Simulation summary

Rh4Sb4SeS3 (R3), +3% biaxial strain in the (0001) plane
functional: HSE06 hybrid DFT
ε$_⊥$ (normal to the (0001) plane): -2.206 %

SnSi$_8$C (R3m), pressurized to 6 GPa
functional: GFN1-xTB (tight binding)
electronic DOS in a window of about ±0.2 eV centered on the Fermi energy: 0.231 states/eV per atom

Mo$_3$CoNi$_2$Si$_3$ (P3m1)
functional: GGA-PBEsol
E$_f$: -0.02 eV per atom

Y$_2$WMoGe$_2$C (Cm), +1.5% [001] uniaxial strain
functional: r2SCAN meta-GGA
computed band gap E$_g$: 0.00 eV